Within r²SCAN, DyNi4Au (F-43m) is found to have an interband contribution to ε2 at 3 eV of 8.3 and an interband contribution to ε2 at 5 eV of 6.2. Within r2SCAN+rVV10, SrZrBi2 (R-3m) is found to have an interband contribution to ε2 at 3 eV of 10 and an interband contribution to ε2 at 5 eV of 8.7. TiVC (Pnma) was studied in r²SCAN, where its interband contribution to ε2 at 3 eV equals 17 and its interband contribution to ε2 at 5 eV equals 11. AuSnP2 (C2/m) was studied in r²SCAN, where its interband contribution to ε2 at 0.5 eV equals 11, its interband contribution to ε2 at 0.75 eV equals 13, its interband contribution to ε2 at 1 eV equals 14, its interband contribution to ε2 at 1.25 eV equals 18, its interband contribution to ε2 at 1.5 eV equals 18 and its interband contribution to ε2 at 2 eV equals 16. Ni4Rh4Ga (I4/mmm) was studied in r²SCAN, where its interband contribution to ε2 at 0.5 eV equals 170, its interband contribution to ε2 at 0.75 eV equals 100, its interband contribution to ε2 at 1 eV equals 66, its interband contribution to ε2 at 1.25 eV equals 47, its interband contribution to ε2 at 1.5 eV equals 36 and its interband contribution to ε2 at 2 eV equals 22. Within r²SCAN, CaYPt4Si4 (P4mm) is found to have an interband contribution to ε2 at 0.5 eV of 54, an interband contribution to ε2 at 0.75 eV of 43, an interband contribution to ε2 at 1 eV of 38, an interband contribution to ε2 at 1.25 eV of 29, an interband contribution to ε2 at 1.5 eV of 17 and an interband contribution to ε2 at 2 eV of 9.9. ZnIn2Sn (P4/mmm) was studied in r²SCAN, where its interband contribution to ε2 at 3 eV equals 5.4 and its interband contribution to ε2 at 5 eV equals 1.1. Hf2MnAl (P4/mmm) was studied in r²SCAN, where its interband contribution to ε2 at 0.5 eV equals 25, its interband contribution to ε2 at 0.75 eV equals 18, its interband contribution to ε2 at 1 eV equals 16, its interband contribution to ε2 at 1.25 eV equals 19, its interband contribution to ε2 at 1.5 eV equals 21 and its interband contribution to ε2 at 2 eV equals 28. Sc3NiAu2Zn3 (P-62m) was studied in r²SCAN, where its interband contribution to ε2 at 0.5 eV equals 85, its interband contribution to ε2 at 0.75 eV equals 48, its interband contribution to ε2 at 1 eV equals 34, its interband contribution to ε2 at 1.25 eV equals 21, its interband contribution to ε2 at 1.5 eV equals 16 and its interband contribution to ε2 at 2 eV equals 18. Within r²SCAN, Ca2MgAl (P4/mmm) is found to have an interband contribution to ε2 at 0.5 eV of 95, an interband contribution to ε2 at 0.75 eV of 47, an interband contribution to ε2 at 1 eV of 19, an interband contribution to ε2 at 1.25 eV of 12, an interband contribution to ε2 at 1.5 eV of 12 and an interband contribution to ε2 at 2 eV of 13. Ba2Zn3Al2 (C2/m) was studied in r²SCAN, where its interband contribution to ε2 at 0.5 eV equals 77, its interband contribution to ε2 at 0.75 eV equals 44, its interband contribution to ε2 at 1 eV equals 32, its interband contribution to ε2 at 1.25 eV equals 26, its interband contribution to ε2 at 1.5 eV equals 24 and its interband contribution to ε2 at 2 eV equals 18. Within r²SCAN, MgPd2Zn2 (C2/m) is found to have an interband contribution to ε2 at 0.5 eV of 37, an interband contribution to ε2 at 0.75 eV of 45, an interband contribution to ε2 at 1 eV of 39, an interband contribution to ε2 at 1.25 eV of 25, an interband contribution to ε2 at 1.5 eV of 17 and an interband contribution to ε2 at 2 eV of 9.2.